Simulation summary

According to LDA, RuIr2Cu2Al4 (space group C2) has a density of states within about 0.4 eV of the Fermi energy of 0.651 states/eV per atom.